Simulation summary

Within PBEsol on HSE06 geometries, niobium at the hafnium position neighboring interstitial hydrogen in monoclinic HfO2 in P21/c (charge +1, spin 1/2, about C1 symmetry, nucleus: O with 1 Nb at 2.09 Å and 3 Hf at 2.15 to 2.25 Å, 2.09 Å from the atom with the most spin) is found to have an isotropic hyperfine interaction with the oxygen-17 nucleus of 0.91 MHz, an anisotropic ¹⁷O hyperfine coupling constant b (A∥ = a + 2b) of -6.77 MHz, a quadrupolar coupling constant χ of oxygen-17 of -1.29 MHz and an atomic spin population (Voronoi partitioning) of 0.055 electrons.